First-principles data

With MACE-MPA-0 (machine-learned potential), we obtain for cubic Al$_4$PSb$_3$ (space group No. 215) a bulk modulus of 58 GPa.
Calculations on trigonal Bi$_2$InN$_3$ (space group No. 164) with r2SCAN meta-GGA yield a bulk modulus of 148 GPa.
Calculations on Na6SiS (space group P-6m2) with PET-OMat-S (machine-learned potential) yield a bulk modulus of 19 GPa.
With PET-OMat-S (machine-learned potential), we obtain for cubic TaV$_2$W (space group No. 225) a bulk modulus of 201 GPa.